r²SCAN+rVV10 with HSE06 band edges predicts that a magnesium-for-aluminum substitution in Ag$_{2}$Al$_{2}$Se$_{3}$Te in #5 (in the growth that favours it most) has a defect formation energy with E$_{F}$ halfway between the VBM and CBM of 0.59 eV.